NiPd2Cu (#123) was studied in r2SCAN, where its distance between the nearest nickel and palladium atoms equals 2.60 Å and its distance between the nearest palladium and copper atoms equals 2.60 Å.
Within r²SCAN+rVV10, Y4Te3S (#166) is found to have a distance between the nearest yttrium and sulfur atoms of 2.77 Å and a distance between the nearest yttrium and tellurium atoms of 3.01 Å.
LiYb2OsO6 (#14) was studied in r2SCAN, where its distance between the nearest osmium and oxygen atoms equals 1.95 Å, its distance between the nearest lithium and oxygen atoms equals 2.07 Å and its distance between the nearest ytterbium and oxygen atoms equals 2.22 Å.
Zr2NiAl3 (R-3m) was studied in r2SCAN, where its distance between the nearest nickel and aluminum atoms equals 2.57 Å and its distance between the nearest zirconium and aluminum atoms equals 2.99 Å.